PBEsol on HSE06 geometries predicts that interstitial H in monoclinic HfO2 (space group P21/c) (charge 0, spin 1/2, about C1 symmetry) (remark: this charge is never the stable one) has a total spin-up minus spin-down population of the H atoms of 0.54 electrons, a total spin-up minus spin-down population of the Hf atoms of 0.08 electrons and a total spin-up minus spin-down population of the O atoms of 0.37 electrons.